compound & system & functional & remark & result \\
\hline
Pd_6 cluster on α-cristobalite SiO$_{2}$(101) (2.4 OSiMe3/nm², 2.4 OH/nm²) & lowest-energy structure found, unreacted with the surface & r²SCAN+rVV10 & this method missed its lab check; may include a change of the surface itself; an atom lies within the surface & energy released per atom on forming the adsorbed cluster from free gas-phase atoms (positive if exothermic) 2.61 eV \\
Al_2 cluster on 1L-WSe$_{2}$ & lowest-energy structure found, unreacted with the surface & HSE06+D3(BJ)//r²SCAN+rVV10 & the same calculation in r2SCAN+rVV10 missed its lab check & energy released per atom on forming the adsorbed cluster from free gas-phase atoms (positive if exothermic) 1.58 eV \\
Sn_4 on bare wz-ZnO(10$\bar{1}$0) & lowest-energy structure found, unreacted with the surface & GGA-PBEsol & the same calculation in r2SCAN+rVV10 missed its lab check; the program warned about an electronic state & energy released per atom on forming the adsorbed cluster from free gas-phase atoms (positive if exothermic) 3.32 eV \\
clean GaN(10$\bar{1}$0) surface with an adsorbed Nb_3 cluster & lowest-energy structure found, unreacted with the surface & GGA-PBEsol & the same calculation in r2SCAN+rVV10 missed its lab check; the program warned about an electronic state; the flat form isn't level & energy released per atom on forming the adsorbed cluster from free gas-phase atoms (positive if exothermic) 5.89 eV \\
Pd cluster with 2 atoms on a free-standing MoS$_{2}$ single layer containing V_S at one in 16 top S sites & lowest-energy structure found, unreacted with the surface & HSE06+D3(BJ)//r²SCAN+rVV10 & the same calculation in r2SCAN+rVV10 missed its lab check; the flat form isn't level & energy released per atom on forming the adsorbed cluster from free gas-phase atoms (positive if exothermic) 3.33 eV \\
6-atom Pd cluster on β-Si$_{3}$N$_{4}$(10$\bar{1}$0) with 4.5 NH$_{2}$ and 4.5 NH per nm² & lowest-energy structure found, unreacted with the surface & HSE06+D3(BJ)//r²SCAN+rVV10 & the same calculation in r2SCAN+rVV10 missed its lab check; an atom lies within the surface & energy released per atom on forming the adsorbed cluster from free gas-phase atoms (positive if exothermic) 2.29 eV; fragmentation energy into adsorbed clusters of 4 and 2 atoms 1.61 eV \\
a 2-atom Ta cluster on monolayer 1T-SnS2 & lowest form found, including any reaction with the surface & HSE06+D3(BJ)//r²SCAN+rVV10 & the same calculation in r2SCAN+rVV10 missed its lab check; it reacts with the surface, and a lower structure may well be missing & energy released per atom on forming the adsorbed cluster from free gas-phase atoms (positive if exothermic) 7.84 eV \\
2-atom antimony cluster adsorbed on the hydrogen-passivated 4H-SiC(0001) surface (one H per outermost Si) & lowest-energy structure found, unreacted with the surface & r²SCAN+rVV10 & this method missed its lab check & energy released per atom on forming the adsorbed cluster from free gas-phase atoms (positive if exothermic) 1.52 eV \\